Calculated properties

1. wurtzite GaN in P6_3mc, No. 186, Li–Mn defect pair (Li_Ga–Mn_Ga), lowest formation energy configuration for each q: HSE06 (remark: not checked against measurements) lowest of the three principal elastic dipole components, charge -2, Fermi level pinned to the VBM (positive = lattice dilation) 1.0 eV, elastic dipole P_mid (intermediate eigenvalue, positive for outward expansion of the crystal), charge -2, EF = VBM 4.6 eV, maximum principal elastic dipole, charge -2, EF − E_VBM = 0 (positive for expansion) 6.8 eV
2. hydroxylated rutile SnO2(110) (4.7 terminal OH nm⁻², 4.7 bridging OH nm⁻²), reaction O-H* + InEt3 → O-InEt2* + C2H6 (first ligand exchange), in-plane supercell area 1.29 nm²: HSE06-D3(BJ)//r2SCAN+rVV10 (remark: not checked against measurements; charge probably enters the slab's conduction band, so it's sensitive to the k-mesh and method; sensitive to the slab's thickness) E_ads before reaction (negative = bound) -1.11 eV
3. SiCl4 on N(CH3)2-covered, Si-terminated Mo3Si(110) (N(CH3)2 coverage 3.7 nm⁻²), slab cell with a surface area of 1.35 nm²: optB88-vdW//rev-vdW-DF2 (remark: the same calculation in rev-vdW-DF2 missed its lab check on clean surfaces; the search may have missed a lower arrangement of the layer) adsorption energy ΔE_ads (exothermic negative) -0.44 eV, adsorption energy penalty vs. the clean surface (positive = weaker binding) 0.10 eV
4. W in Pm-3n, No. 223, A15 structure, uniaxial tension along [100], all other stress components relaxed: r2SCAN (remark: past the first instability in r2SCAN) d(W–W) (most elongated W–W bond, tensile strain ε = 15%) 2.904 angstrom, d(W–W) (most elongated W–W bond, tensile strain ε = 17.5%) 2.967 angstrom, d(W–W) (most elongated W–W bond, tensile strain ε = 20%) 3.030 angstrom, d(W–W) (most elongated W–W bond, tensile strain ε = 22.5%) 3.094 angstrom, d(W–W) (most elongated W–W bond, tensile strain ε = 25%) 3.157 angstrom, d(W–W) (most elongated W–W bond, tensile strain ε = 27.5%) 3.220 angstrom
5. amorphous In-Ga-Zn oxide (In:Ga:Zn = 3:1:1), Ga atom (bonded to 4 O at 1.86 to 1.99 Å), defect-free, quenched sample 8: LAK on r2SCAN geometries (remark: such values missed their lab check; a learned potential made the glass) ⁷¹Ga NMR quadrupolar coupling parameter C_Q 13.9 MHz
6. a-In-Zn-O (cation ratio In:Zn = 1:2), O atom (bonded to 2 In and 2 Zn; 2.08 Å from the defect) at an O vacancy holding two H (charge +2; as one H on metal and a hydroxyl; the missing O was bonded to 1 In and 3 Zn; nearest metals Zn at 1.7 Å, In at 1.9 Å, Zn at 2.2 Å, Zn at 2.7 Å and In at 3.3 Å): LAK on r2SCAN geometries (remark: such values missed their lab check; a learned potential made the glass) ¹⁷O NMR quadrupolar coupling parameter C_Q 1.46 MHz
7. substitutional P_Si near the interface of SiO2 on a Si3N4 substrate, layer: amorphous SiO2, distance from interface 2: 0.9 Å, bonded atoms: 1 N + 3 O: HSE06 (remark: one site in one model) total spin magnetic moment (q = 0) 1 μ_B, d_min of the P atom (bond to O, q = 0) 1.595 angstrom, Q(P) from IAO analysis, charge state 0 1.65 e, largest atomic Hirshfeld spin population, on P, charge state 0 0.53 μ_B
8. amorphous oxide with a metal composition of In:Ga:Zn = 1:1:4, O atom (of a hydroxyl; neighbours Zn at 2.04 Å (which has 5 O), Zn at 2.04 Å (4 O), Zn at 2.09 Å (4 O); H at 1.002 Å; 1.0 Å from the defect) at interstitial H (charge -1; as a hydroxyl; nearest metals Zn at 2.3 Å, Zn at 2.5 Å, Zn at 2.5 Å, Zn at 2.6 Å and Ga at 2.9 Å): LAK on r2SCAN geometries (remark: such values missed their lab check; a learned potential made the glass; it may ionize in a larger cell; metals trap two of the electrons, and in HSE06 such forms are almost never as stable as charge +1; includes a lasting rearrangement of the glass; the sign means little, as η is near 1) ¹⁷O NMR quadrupolar coupling parameter C_Q -3.91 MHz, EFG asymmetry parameter η 0.96
9. HfN in Fm-3m, free-standing 0.61 nm diameter [111] nanowire, 20 atoms per repeat, as Hf10N10: r2SCAN (remark: partly reconstructed from the ideal cut; magnetic here, unlike the bulk, perhaps spuriously) average bond length change upon relaxation from the ideal cut -1.9 %, greatest width of the nanowire between atomic centres 5.0 angstrom
10. β-Ga2O3 in C2/m, Na on Ga's site, octahedral Ga site, neutral: HSE06 (remark: rough, as an atom is too loosely held to be harmonic) on-site spring constant k_min of sodium in the most compliant direction 5.2 eV/Å², on-site force constant of Na along the intermediate principal axis 9.3 eV/Å², maximum principal value of the onsite force-constant tensor Φii of the sodium atom 12.1 eV/Å²
11. fluorinated α-Al2O3(0001), with 15.3 F per nm², ligand transfer F* + CH3COCl → Cl* + CH3COF, which hands Cl to a top Al atom (originally bonded to 3 O and 3 F), 1.37 nm² cell: HSE06-D3(BJ)//r2SCAN+rVV10 (remark: not checked against measurements; a surface atom is also pulled from its site; the product has a lower form) energy of reaction between the separated reactants and the separated products 2.54 eV, desorption energy (E_des) of the gas-phase product 0.43 eV
12. Ti(N(CH3)2)2Cl2 adsorbed on Si-terminated C54-TiSi2(111) precovered with 3.7 N(CH3)2 per nm², slab cell with a surface area of 1.36 nm²: rev-vdW-DF2 (remark: this method missed its lab check on clean surfaces) adsorption energy ΔE_ads (exothermic negative) -0.48 eV
13. zinc-blende GaP in F-43m, Ta on Ga's site, net spin 1 μB at charge +1 and 2 μB at charge 0: r2SCAN (remark: such barriers missed their lab check, and real ones can be far lower) Marcus activation energy for hole capture by the defect in charge state 0 0.49 eV
14. reaction TiCl4* → TiCl3* + Cl* on Al-terminated γ-TiAl(110) precovered with 8.8 Cl per nm², slab cell with a surface area of 1.37 nm²: optB88-vdW//rev-vdW-DF2 (remark: the same calculation in rev-vdW-DF2 missed its lab check on clean surfaces' barriers; the layer has a lower arrangement that the search missed; the surface itself rearranges; the layer rearranges into a higher form than its reference, and a lower one may exist; the search may have missed a lower arrangement of the layer; may include a further rebuilding of the surface; the layer is metastable; only an estimate, as no saddle converged; it binds differently on the clean surface) change in transition-state energy from the clean surface, with both energies relative to the gas 4.13 eV
15. fluorinated m-ZrO2(-111) with 18.0 F/nm², reaction ZrH2* + F* + SiH4(g) → ZrH3* + SiH3F(g) at a top Zr atom (originally bonded to 6 F; already out on the surface, 6.4 Å from its lattice site), after surface restructuring, in a cell of 1.33 nm²: rev-vdW-DF2//r2SCAN+rVV10 (remark: not checked against measurements; includes a rearrangement of the surface; the surface has many rebuilt forms, and lower ones may exist; the surface is metastable, as it has a lower form) reaction energy ΔE for taking up the ligand 0.52 eV
16. COOH on the (111) face of iridium precovered by N,N′-dimethylacetamidinate at 2.5 per nm², 1.61 nm² cell, Me-amd: N,N'-dimethylacetamidinate: RPBE//rev-vdW-DF2 (remark: the same calculation in rev-vdW-DF2 missed its lab check on clean surfaces) formation energy taking H2O(g), CH4(g) and H2(g) as reference states 2.21 eV
17. gas-phase electron-impact dipolar dissociation of WCl5(C5H5N) to WCl5⁻ + C5H5N⁺ + e⁻, py: pyridine: PBE0-D3(BJ)//ωB97X-D3(BJ) (remark: not checked against measurements) thermochemical threshold Eth(0 K) 6.95 eV
18. Sc,V co-doped antipolar orthorhombic Pbca Hf0.5Zr0.5O2 with 9.38% Sc and 9.38% V on the cation sites, zero stress, one Hf13Zr13Sc3V3O64 special quasirandom structure (SQS): PBEsol (remark: not checked against measurements) pseudocubic short-axis length 4.963 angstrom, intermediate-length cell edge in the pseudocubic setting 5.031 angstrom, maximum pseudocubic lattice parameter 5.197 angstrom
19. amorphous oxide with a metal composition of In:Ga:Zn = 2:1:3, Zn atom (bonded to 5 O; to 6 O without the defect; 2.38 Å from the defect) at an O vacancy (charge +2; the missing O was bonded to 2 In and 2 Zn; nearest metals Zn at 2.1 Å, In at 2.3 Å, In at 2.3 Å, Zn at 2.4 Å and Zn at 3.5 Å): r2SCAN (remark: such values missed their lab check; a learned potential made the glass) ⁶⁷Zn quadrupolar coupling constant C_Q -22.1 MHz, EFG asymmetry parameter η 0.09
20. V_O–H complex near the Al2O3/GaN(0001) interface, 4.8 Å into amorphous Al2O3 from interface 1 (Ga face, (0001), of GaN): HSE06 (remark: one site in one model; the passivant doesn't stay bonded at the defect) total spin magnetic moment (q = +3) 0.00 μ_B, d_min of the H atom (bond to O, q = +3) 0.997 angstrom, Q(H) from IAO analysis, charge state +3 0.38 e
21. 6-layer WSe2 in the AbA–BcB–CaC–AbA–CaC–BcB stacking order (bottom to top), atomic planes listed from the bottom, A/B/C for anions and a/b/c for cations: r2SCAN+rVV10 (remark: not checked against measurements) change in average atomic-site electrostatic potential from layer 4 to layer 5 (numbered from the bottom up) 47.5 mV, areal density of electrons transferred upward from layer 4 to layer 5 -1.47 ×10¹² cm⁻², change in average atomic-site electrostatic potential from layer 5 to layer 6 (numbered from the bottom up) 40.3 mV, areal density of electrons transferred upward from layer 5 to layer 6 -1.35 ×10¹² cm⁻²
22. hexagonal La2O3, Hf–vacancy defect pair (Hf_La–V_O), charge 0, spin 1/2, on the O site with 4 La at a mean 2.39 Å, about Cs symmetry, nucleus: La with 7 O at 2.37 to 2.88 Å, 3.75 Å from the atom with the most spin, mean of 2 alike: r2SCAN on HSE06 geometries (remark: this charge is never the stable one) spin density integrated over the atom's Voronoi cell 0.040 electrons
23. OH-covered amorphous SiO2 (4.1 nm⁻²), etch step (*O)3SiF + HF(g) → (*O)2SiF2 + *OH (HF breaking the Si-O back bond), starting geometry around one Si atom: Si-F bond of 1.58 Å, Si-O bonds of 1.60, 1.61 and 1.63 Å, in a cell of 1.45 nm²: HSE06-D3(BJ)//r2SCAN+rVV10 (remark: not checked against measurements; one patch of a glass that a learned potential made; one site of one small amorphous model; the reference surface relaxed to a lower form; the surface is metastable, as it has a lower form) E_ads before reaction (negative = bound) -0.53 eV
24. hydroxylated (001) surface of anatase TiO2 with 4.7 terminal OH groups per nm², C atom (in C11H24HfN3; bonded to 3 H and N; one of 6 alike) of reacted HfCp(NMe2)3 (turned into C11H24HfN3 (with H from the slab, on O)), 0.78 nm⁻² coverage: PBEsol ΔSCF on r2SCAN+rVV10 geometries (remark: not checked against measurements; the real surface's full reconstruction is left out; other products may be lower) C 1s core-level shift relative to C bonded to 3 H and one N in gas-phase CpHf(NMe2)3 -0.16 eV